First-principles data

## RbBaHgBi (F-43m)
r²SCAN results
density: 6.71 g/cm^3
decomposition energy (negative if stable): 8 meV per atom
cohesive energy: 2.11 eV/atom